According to rVV10, monoclinic NbZr₂HfTe₈ (P2/m) has a lowest ω_opt(Γ) (< 0 if imaginary) of 24.74 cm-1.

According to PBEsol, tetragonal Sn₈La₂SrBa₅ (I4/mmm) has a lowest ω_opt(Γ) (< 0 if imaginary) of 26.54 cm-1.

According to MACE-MPA-0 (machine-learned potential), tetragonal RuTiPb₂O₆ (P4/mmm) has a lowest ω_opt(Γ) (< 0 if imaginary) of -100.8 cm-1.

According to PET-OMat-S (machine-learned potential), Zr4Ni5Ag3Sn4 (P-43m) has a lowest ω_opt(Γ) (< 0 if imaginary) of 22.50 cm-1.